{"formula": "Ga2AlAs3", "sg": "I-4m2", "xc": "r2SCAN+rVV10", "theoretical density [g/cm3]": 4.79, "cohesive energy Ec [eV per atom]": 3.66}